Simulation summary

| crystal | space group | case | method | remark | result |
|---|---|---|---|---|---|
| InGaZnO4 | P2/m | vacancy-vacancy pair (V_O–V_O), cation-ordered cell, pair of O sites: 3 In + 1 Zn neighbours, average bond length 2.12 Å, and 3 In + 1 Zn neighbours, average bond length 2.12 Å, M = 1 μB at charge +1, M = 0 μB at charge 0, metastable structure in charge state 0 | DD-r2SCAN + one-dimensional multiphonon theory with HSE06 coupling | one charge is never the lowest (negative U); other routes probably dominate; such values missed their lab check badly, and real capture can be far faster | direct non-radiative multiphonon capture cross-section for electrons at room temperature, defect initially in charge state +1 8.2e-17 cm² |
| diamond cubic Si | Fd-3m | vacancy of Si, net spin 0 μB at charge 0 and 1 μB at charge -1 | DD-r2SCAN + one-dimensional multiphonon theory with HSE06 coupling | the spin is unsure; a lower electronic state was found; from an extrapolated curve; such values missed their lab check badly, and real capture can be far faster | direct non-radiative multiphonon capture cross-section for electrons at room temperature, defect initially in charge state 0 3.8e-16 cm² |
| baddeleyite-type HfO2 | - | F-H pair (F_i–H_i), M_tot = 1 μ_B at q = -1, M_tot = 0 μ_B at q = -2, metastable state at q = -1 | r2SCAN + one-dimensional multiphonon theory with HSE06 coupling | one charge is never the lowest (negative U); the pair isn't bound at some charges; the host also self-traps holes; from an extrapolated curve; other routes probably dominate; near or past the s-wave limit, so it only shows fast capture; depends on where the coupling is taken; such values missed their lab check badly, and real capture can be far faster | direct multiphonon hole capture cross-section at room temperature, charge state -2 5.6e-14 cm² |
| beta-Si3N4 | - | Se replacing N (Se_N), N site type: 3 × Si at mean 1.73 Å, spin polarization 1 μB at q = 0 and 0 μB at q = -1 | r2SCAN + one-dimensional multiphonon theory with HSE06 coupling | one charge is never the lowest (negative U); such values missed their lab check badly, and real capture can be far faster | direct non-radiative multiphonon capture cross-section for electrons at room temperature, defect initially in charge state 0 3.7e-16 cm² |
| alpha-quartz SiO2 | P3221 | N replacing O (N_O), M_tot = 1 μ_B at q = 0, M_tot = 0 μ_B at q = -1 | r2SCAN + one-dimensional multiphonon theory with HSE06 coupling | from an extrapolated curve; other routes probably dominate; such values missed their lab check badly, and real capture can be far faster | direct multiphonon hole capture cross-section at room temperature, charge state -1 1.5e-18 cm² |
| 4H-SiC | - | Pt replacing Si (Pt_Si), h configuration on the Si sublattice, M(q = 0) = 2 μ_B, M(q = -1) = 3 μ_B | DD-r2SCAN + one-dimensional multiphonon theory with HSE06 coupling | the spin is unsure; other routes probably dominate; such values missed their lab check badly, and real capture can be far faster | direct non-radiative multiphonon capture cross-section for electrons at room temperature, defect initially in charge state 0 1.3e-22 cm² |
| wurtzite GaN | P63mc | Ni replacing Ga (Ni_Ga), M_tot = 3 μ_B at q = 0, M_tot = 2 μ_B at q = -1 | r2SCAN + one-dimensional multiphonon theory with HSE06 coupling | other routes probably dominate; such values missed their lab check badly, and real capture can be far faster | direct multiphonon hole capture cross-section at room temperature, charge state -1 3e-18 cm² |
| corundum (Al2O3) | - | Ru replacing Al (Ru_Al), M_tot = 2 μ_B at q = +1, M_tot = 1 μ_B at q = 0 | HSE06 + one-dimensional multiphonon theory | from an extrapolated curve; depends on where the coupling is taken; such values missed their lab check badly, and real capture can be far faster | direct multiphonon hole capture cross-section at room temperature, charge state 0 9.2e-21 cm²; direct multiphonon hole capture cross-section at 150 K, charge state 0 9e-21 cm²; direct multiphonon hole capture cross-section at 450 K, charge state 0 1.7e-20 cm²; nonradiative hole capture coefficient at room temperature, direct multiphonon emission, for a centre initially in charge state 0 7.3e-14 cm³/s; local Arrhenius activation energy of the cross-section for capturing a hole at charge 0, near 300 K 0.02 eV |